Task: estimate the r²SCAN result for hexagonal Fe5Co4Ga in P6_3/mmc.
Answer: net magnetization 0.00 μB per atom

Q: What does rev-vdW-DF2 give for tetragonal GeCl2 in P4_2/mnm?
A: The theoretical density is 3.01 g/cc and the decomposition energy (negative if stable) is 31 meV/atom.

Task: estimate the r2SCAN+rVV10 result for VNi2Sb3 in Cmcm.
Answer: largest atom-resolved magnetic moment 1.97 μB, magnetic polarization J 0.00 T, magnitude of the spin polarisation of the Fermi-level density of states 0.0 % and energy gain of the FM state over the most stable alternative spin configuration -228.9 meV per magnetic atom

Task: estimate the PBE result for SiN2 in Pa-3.
Answer: theoretical density 4.17 g/cc, decomposition energy (negative if stable) 362 meV/atom and cohesion energy 5.50 eV atom⁻¹